amorphous indium gallium zinc oxide with an atomic ratio of In:Ga:Zn = 1:2:1, O atom (of a hydroxyl; neighbours Zn at 1.95 Å (which has 4 O), Zn at 1.95 Å (4 O), In at 2.64 Å (4 O); H at 0.979 Å; 0.98 Å from the defect) at interstitial H (charge -1; as a hydroxyl; nearest metals Zn at 2.3 Å, Zn at 2.4 Å, Ga at 2.6 Å, Zn at 2.8 Å and Ga at 3.1 Å); HSE06 ΔSCF on r²SCAN geometries (remark: a learned potential made the glass; metals trap two of the electrons, and in HSE06 such forms are almost never as stable as charge +1; without the cell's charged background, about 0.2 eV higher per unit of positive charge); core-electron binding energy shift ΔCEBE of O 1s from the O mean in the defect-free film: 0.46 eV
rutile (TiO2), Rh substituting for Ti, charge 0, spin 1/2, about C2h symmetry, nucleus: Ti with 6 O at 1.92 to 1.99 Å, 3.58 Å from the atom with the most spin, mean of 4 alike; HSE06; net spin within the atom's Voronoi cell: 0.000 electrons
the gas-phase protolysis Rh(hfac)(CO)2 + H2O2 → Rh(OOH)(CO)2 + Hhfac, Hhfac: hexafluoroacetylacetone (enol), hfac: hexafluoroacetylacetonate; ωB97X-D3(BJ); Rh–O interatomic distance for the bond that reacts in the first reactant: 2.05 angstrom; Rh-O Mayer BO (reacting bond, reactant 1): 0.74; q(Rh) (Hirshfeld, reactant 1): 0.25 e; separation between the H and O atoms of the second reactant's reacting bond: 0.97 angstrom; Mayer bond order in reactant 2 of the H–O bond involved in the reaction: 0.98
decomposition of surface-bound COH to surface-bound CO and hydrogen adatom on Ir(100); rev-vdW-DF2; O-H bond length in the transition state (breaking bond): 1.24 angstrom; ν_imag of the transition state (magnitude, slab frozen): 1514 cm^-1; q_ads(TS), net Bader charge: -0.15 e; ΔE_ZPE‡ for the forward reaction: -0.15 eV
B4 ZnO, Ag–Al complex (Ag_Zn–Al_Zn), charge +1, C1 symmetry, local vibrational mode: the 6th highest of 8, in a phonon gap; r²SCAN (remark: its lab check passed, but had no case like this); harmonic vibrational wavenumber: 316 cm^-1
Ba/W co-doped orthorhombic Pbcn HfO2 with 3.12% Ba and 3.12% W on the cation sites, zero stress, one Hf30BaWO64 special quasirandom structure (SQS); r²SCAN+rVV10; effective CN of Ba: 6.8; mean bond length of barium atoms: 2.537 angstrom; effective CN of Hf: 5.8; mean bond length of hafnium atoms: 2.082 angstrom; effective CN of W: 5.5; mean bond length of tungsten atoms: 1.913 angstrom
amorphous ZrO2 on amorphous Al2O3, O atom (bonded to 3 Zr at 2.02 to 2.65 Å; 5.3 Å from the defect's centre; 5.2 Å into the amorphous ZrO2 from the other interface) at an O vacancy (charge +2; 1.8 Å into the amorphous ZrO2 from the interface) in a stack; PBEsol ΔSCF on HSE06 geometries (remark: atoms' shifts narrowly missed their lab check; one small model of the interface; includes a wider rearrangement of the stack); O 1s core-level shift relative to the same atom in the defect-free structure: 0.49 eV; initial-state component of the O 1s CLS vs. the same atom in the defect-free cell: 0.52 eV; screening part of the defect-induced O 1s core-level shift (same atom, with vs. without the defect): -0.03 eV
cubic Y2O3, Hf–Hf complex (Hf_Y–Hf_Y), charge -1, spin 1/2, on the Y site with 6 O at a mean 2.28 Å and the Y site with 6 O at a mean 2.28 Å, about C1 symmetry, nucleus: Hf with 5 O at 2.07 to 2.26 Å, part of the defect, 3.88 Å from the atom with the most spin; HSE06 (remark: hardly checked against measurements for such a metal; the isotropic part lacks core polarization); principal component of A(¹⁷⁷Hf) with the smallest absolute value: -0.17 MHz; ¹⁷⁷Hf A-tensor eigenvalue of intermediate magnitude: -1.05 MHz; principal component of A(¹⁷⁷Hf) with the largest absolute value: -1.22 MHz
ZrHfO4 (#7), La–H complex (La_Hf–H_i), polar orthorhombic phase, Hf and Zr in alternate (001) planes, charge -1, spin 1/2, about C1 symmetry, nucleus: Hf with 7 O at 2.07 to 2.20 Å, 3.39 Å from the atom with the most spin; HSE06 (remark: hardly checked against measurements for such a metal; this charge is never the stable one; the isotropic part lacks core polarization); isotropic component of the ¹⁷⁷Hf hyperfine tensor: -5.56 MHz; dipolar ¹⁷⁷Hf hyperfine coupling constant T (A∥ = a_iso + 2T): 1.63 MHz
diamond cubic Si (#227), In–Cr complex (In_Si–Cr_i), spin state with total moment 4 μB for defect charge +1 and 5 μB for defect charge 0; r²SCAN (remark: from an extrapolated curve; such barriers missed their lab check, and real ones can be far lower); classical barrier to electron trapping by the defect in charge state +1, from configuration-coordinate curves: 1.40 eV; height of the crossing point above the initial-state minimum in the configuration coordinate diagram, hole capture at q = 0: 0.07 eV
the aqueous cleavage of the Si-Si bond of Si(OH)3-SiH2BH3⁻ (a cluster model of boron-doped silicon) by HF2⁻, 3 further explicit waters, etchant at 1 mol/L, associative path; ωB97M-V/SMD//B3LYP-D4 (remark: this method missed its lab check; continuum solvation is poor at so high a charge); ΔG‡ at 25 °C (maximum rise in G from the reactants or any prior minimum): 124.8 kJ/mol; log10 of the Eyring rate constant per bond (s⁻¹) at 25 °C and 1 M etchant: -9.1; Eyring log(k2/M⁻¹ s⁻¹) per bond at 25 °C and infinite dilution: -9.1
aqueous-phase [TiCl2(OH)(H2O)3], octahedrally coordinated, doublet spin state; ωB97M-V/SMD//B3LYP-D4 with no outer waters; lowest Ti–Cl Wiberg bond index: 0.52; greatest Wiberg index W(Ti–Cl): 0.54; Ti-OH bond order (Wiberg): 0.98; minimum titanium–water Wiberg bond index: 0.24; WBI_max(Ti–OH₂): 0.32
reaction Al(CH3CH(CH2)CH3)2I* → Al(CH3CH(CH2)CH3)I* + CH3CH(CH2)CH3* on Al/Cu-terminated η2-CuAl(001) (axes b < c < a); rev-vdW-DF2 (remark: this method puts whole depositions too far uphill); reaction energy relative to isolated adsorbed species, without coadsorbate interactions: -0.20 eV
an extra Mo atom in amorphous SiOₓ with x = 1.75, charge 0, mean over cells' lowest sites; r²SCAN (remark: this method missed its lab check; the glass is a bond-switching model); nearest-neighbour distance from Mo: 1.98 angstrom
monoclinic HfO2, Nb–H complex (Nb_Hf–H_i), spin magnetic moments of 1 and 0 μB in charge states +1 and 0, respectively, metastable in charge state +1; DD-r²SCAN (remark: a lower electronic state was found; such values missed their lab check); Franck-Condon photoionization energy for electron release from charge 0: 5.52 eV
Al5W (P6322), interstitial O next to a vacancy of Al, vacancy on the 2b Al site, in a hole beside the vacant site; LAK + defect scattering theory (remark: not checked against measurements; only the initial slope, as a whole at.% may add far less); isotropic average of the dilute-limit defect resistivity per at.%: 27.9 μΩ cm per at.%
one HF molecule on free-standing monolayer 1H-MoS2 with a vacancy of one Mo and three of its S neighbours (cut from the upper face); r²SCAN+rVV10 (remark: r2SCAN+rVV10 missed its lab check on the few such cases measured; the defect has reconstructed, with an atom moved to another site; one such state, which may not be the lowest); energy of the dissociatively chemisorbed state relative to the isolated molecule and sheet: -0.57 eV
amorphous In-Zn oxide (In:Zn = 1:1), O atom (neighbours Zn at 1.89 Å (which has 3 O), Zn at 1.99 Å (4 O), Zn at 2.10 Å (6 O), In at 2.19 Å (6 O); 2.65 Å from the defect) at an O vacancy (charge 0; the missing O was bonded to 1 In and 3 Zn; nearest metals In at 1.9 Å, Zn at 2.0 Å, Zn at 2.3 Å, Zn at 2.4 Å and In at 2.9 Å), 1 eV broadening, energy scale calibrated to ZnO's measured peak; r²SCAN with half a core hole (remark: such values missed their lab check; a learned potential made the glass; it may ionize in a larger cell); oxygen K-edge photoabsorption onset (defined by σ reaching 0.25 Mb): 531.43 eV; normalized first moment of the O K-edge XAS spectrum over 528–548 eV: 538.79 eV; energy position of peak 1 of 3 in the O K-edge X-ray absorption near-edge structure: 535.2 eV; E_peak (O K-edge XAS, 2nd of 3 peaks): 538.1 eV; energy position of peak 3 of 3 in the O K-edge absorption spectrum: 541.7 eV
1T-ZrS2 monolayer, free-standing, with adjacent upper-face and lower-face S vacancies at minimum separation and one Cs atom; r²SCAN+rVV10 (remark: not checked against measurements; the empty opening is metastable); Eb for penetration through the sheet, from the landing site: 2.87 eV
otherwise clean GaSb(110), reaction CH3* + H* → CH4(g) (recombinative desorption) at two top atoms that face each other across a trough (Ga-CH3 and Sb-H), 1.58 nm² cell; r²SCAN+rVV10 (remark: not checked against measurements); energy of reaction to the separated products: -0.74 eV; reaction energy ΔE before by-product desorption, products adsorbed: -0.92 eV; energy needed to release the adsorbed product into the gas phase: 0.18 eV
pristine monoclinic ZrO2(-111), surface O atom (bonded to 2 Zr, and to Co of the adsorbate; level with the adsorbate-free surface's top heavy atom) beside reacted dicobalt hexacarbonyl tert-butylacetylene (rearranged), coverage 0.75 × 10¹⁴ cm⁻²; HSE06 ΔSCF on r²SCAN+rVV10 geometries (remark: its lab check passed, but had no case like this; other products may be lower); BE(O 1s) relative to E_vac of the surface prior to adsorption (single-line experimental calibration): 534.72 eV; O 1s binding energy shift relative to the substrate peak: -0.46 eV
the aqueous cleavage of the Si-Si bond of SiF3-SiH(SiH3)2 (a cluster model of silicon) by OH⁻, 3 further explicit waters, etchant at 1 mol/L, associative path; ωB97M-V/SMD//B3LYP-D4 (remark: this method missed its lab check; no saddle was found, so a constrained structure stands in for it); Gibbs free energy of the first transition state (Si-O bond formation and H transfer) relative to the separated reactants at 25 °C: 30.6 kJ/mol
decomposition of surface-bound WO(C2H5)F3 to surface-bound WO(C2H4)F3 and hydrogen adatom on W(110); harmonic transition-state theory on RPBE//rev-vdW-DF2; 200 °C forward rate constant, log10(k/s⁻¹): 6.2; 300 °C forward rate constant, log10(k/s⁻¹): 7.4; 400 °C forward rate constant, log10(k/s⁻¹): 8.2; base-10 logarithm of the per-site reverse rate constant in s⁻¹ at 300 °C and unit coverages: 0.0
aqueous oxidation of the Si-Si bond of Si(NH2)3-SiH3 (a cluster model of silicon-rich nitride) by HO2⁻, microsolvated by 3 additional H2O, c(etchant) = 1 mol/L, oxidation in multiple steps; ωB97M-V/SMD//B3LYP-D4 (remark: this method missed its lab check); gas-phase electronic contribution to ΔG‡ at 25 °C: -92.9 kJ/mol; continuum solvation contribution to the Gibbs energy of activation at 25 °C: 61.3 kJ/mol; ZPE correction to the activation free energy at 25 °C: 13.2 kJ/mol; thermal contribution to the activation enthalpy (excluding zero-point energy) at 25 °C: -3.1 kJ/mol; entropy correction (-TΔS) to the Gibbs activation energy at 25 °C: 58.9 kJ/mol